When NbAg2Cu (space group P4/mmm) is calculated with HISS, the DOS near EF (about ±0.2 eV) is 0.251 states/eV per atom, the spin polarization near the Fermi level is -15.93 % and the largest single-site spin moment (m_max) is 2.251 Bohr magnetons.

We ran LDA on Heusler TiNi2Sn and found that its DOS near EF (about ±0.2 eV) is 0.638 states/eV per atom and its mean Fermi velocity ⟨vF⟩ is 3.120 10⁵ m/s.

We ran GGA-PBEsol on Li2TlGaTe4 (space group I-4) ([001] axis strained uniaxially by -2%) (remark: without LO-TO splitting) and found that its ω_max(Γ) is 340 cm-1.

We ran PBEsol+SOC on MgY2Ag (space group Fm-3m) and found that its formation energy from the elements is -0.2 eV atom⁻¹.

When YTlSe2 (space group P6_3/mmc) is calculated with GGA-PBEsol (remark: doubtful), the electron band mass is 0.67 m_0.

When Cd3ZnO4 (space group P-43m) (+1% biaxial strain in the (110) plane, other dimensions held) is calculated with r2SCAN+D3(BJ)-ATM, the strain energy is 2.359 meV/atom and the average in-plane stress (σxx + σyy)/2 (tensile > 0) is 2.488 GPa.

We ran r2SCANh on CdMgS2 (space group Pmn21) (-1.2% uniaxial strain along [001]) and found that its computed minimum direct energy gap is 3.129 eV.

When CrGa2 (space group P6/mmm) is calculated with HSE, the lowest zone-center optical phonon frequency (negative if imaginary) is 32.38 cm-1.

When ScCuAl2 (space group P4/mmm) is calculated with OFR2, the DOS near EF (about ±0.2 eV) is 0.499 states/eV per atom and the mean Fermi velocity ⟨vF⟩ is 5.724 10⁵ m/s.

We ran r²SCAN on CsRbLi2Se2 (space group P4mm) and found that its lowest zone-center optical phonon frequency (negative if imaginary) is 59.43 cm-1, its one-third of the trace of the high-frequency dielectric tensor is 3.896 and its long-wavelength refractive index n∞ averaged over polarisation directions is 1.974.

When MgGeS3 (space group R-3) is calculated with LDA, the reciprocal of the direction-averaged inverse hole effective mass is 0.653 m_0.

When TiNbAu (space group P4/nmm) is calculated with TM, the DOS near EF (about ±0.2 eV) is 0.929 states/eV per atom.

We ran r²SCAN on CaCl2-type RuO2 (space group Pnnm) and found that its DOS near EF (about ±0.4 eV) is 0.605 states/eV per atom and its maximum zone-centre vibrational frequency of the computational cell is 710.9 cm-1.

We ran r²SCAN on CaGa3 (space group Pm-3m) and found that its DOS near EF (about ±0.2 eV) is 0.364 states/eV per atom, its mean Fermi velocity ⟨vF⟩ is 10.42 10⁵ m/s, its Drude ħω_p (rms average over x, y and z) is 7.716 eV and its directionally averaged resistivity–mean free path product is 9.228 10⁻¹⁶ Ω m².

When Cd5Se3Te2 (space group R3m) (+1.5% axial strain along [0001] at fixed cross-section) is calculated with N12, the strain energy is 1.153 meV/atom and the uniaxial stress (+ tensile, − compressive) is 1.083 GPa.

When Sc6AlGaSi4 (space group C2/m) ((001) biaxial strain, ε∥ = +1.6%, ε⊥ = 0) is calculated with GGA-PBEsol, the lowest zone-center optical phonon frequency (negative if imaginary) is 92.39 cm-1.

When Rb2PdOSe (space group Imm2) ([010], [001] shear strain component = +3.6%) is calculated with GGA-PBEsol, the strain energy is 0.580 meV/atom and the shear stress τ is 0.222 GPa.

When BaCaSn (space group Pnma) is calculated with GGA-PBEsol, the formation energy from the elements is -0.7 eV atom⁻¹.

We ran rVV10 on ZrSe5 (space group Cmcm) (remark: doubtful) and found that its lowest zone-center optical phonon frequency (negative if imaginary) is 20.84 cm-1.

We ran RS-DDH on beryllium telluride (space group P4_2/mnm) (at p = 2 GPa) and found that its computed minimum direct energy gap is 2.948 eV. In the lab, BeTe (zinc blende, F-43m) at ambient pressure shows a smallest direct gap of 4.1 eV (300 K, optical reflection).

When SrMgAlNbO6 (space group F-43m) is calculated with HSE, the formation energy from the elements is -2.8 eV atom⁻¹.

When TaNbO2Br4I2 (space group Cm) (+0.8% uniaxial strain along [001]) is calculated with rVV10, the strain energy is 0.108 meV/atom and the uniaxial stress (+ tensile, − compressive) is 0.163 GPa.

When Zr6Ag3Al2In (space group Cmmm) is calculated with PET-MAD-S 1.6 (machine-learned potential), the transverse wave speed cT in a polycrystalline solid is 2.229 km s⁻¹ and the Debye temperature from elastic constants is 275.1 K.

When Mg3S2Se (space group Immm) is calculated with LDA, the computed minimum direct energy gap is 1.923 eV.

When trinickel silicide (space group P6_3/mmc) is calculated with GGA-PBEsol, the volume is 10 A^3/atom.

When YSbOS2 (space group P4/nmm) is calculated with HSE06+D3(BJ) (remark: without LO-TO splitting), the ω_max(Γ) is 563 cm-1.

When Zn3S2Te (space group I-4m2) is calculated with GGA-PBEsol, the computed band gap Eg is 1.1 eV.

We ran LDA on NaScPb2O6 (space group R3) (remark: doubtful) and found that its one-third of the trace of the high-frequency dielectric tensor is 6.279 and its long-wavelength refractive index n∞ averaged over polarisation directions is 2.506.

When RbNa2BN2 (space group I4/mmm) is calculated with DD-r2SCANH, the computed band gap Eg is 4.5 eV.

We ran HSE on SnSi3Ge6 (space group Cm) (at p = 8 GPa) and found that its largest Si–ligand distance in the first coordination shell is 2.513 Å and its volume change is -8.378 %.

When Mg2CdZn2S5 (space group R3m) is calculated with PET-OMat-S (machine-learned potential), the volume is 23 A^3/atom.

When MoNb2Ru3 (space group P4/mmm) is calculated with HSEsol, the volume is 15 A^3/atom.